Calculated properties

Li2CdGeSe4 (space group I-42m), Zn substituting for Cd, 1 in 5
functional: PET-OMAD-S (machine-learned potential)
ΔE_sub: -0.08 eV